3C-SiC (space group F-43m), B on Si's site, 3C polytype, charge 0, spin 1/2, about C3v symmetry, nucleus: C with 1 B at 1.65 Å and 3 Si at 1.91 Å, 3.12 Å from the atom with the most spin, mean of 3 alike
functional: HSE06
isotropic HFCC for ¹³C: 8.48 MHz
axial component b of the carbon-13 hyperfine tensor (A∥ = a + 2b): 3.78 MHz
Voronoi atomic spin population ρ: 0.033 electrons
site-projected net spin of s character (PAW sphere): 0.002 electrons
p-projected spin magnetization within the atom's PAW sphere: 0.019 electrons